BiGaTe [#8]; r²SCAN+rVV10 shifted to the HSE06 gap; refractive index at 589 nm at 8° to the c axis: 3.82; RI at 589 nm (along b): 3.88; refractive index nearly perpendicular to (100) at a wavelength of 589 nm: 4.30
HP-KB3O5; r²SCAN shifted to the HSE06 gap; refractive index at 589 nm at 51° to the c axis: 1.55; RI at 589 nm (along b): 1.60; refractive index for 589 nm light polarised at an angle of 37° to the a-axis: 1.62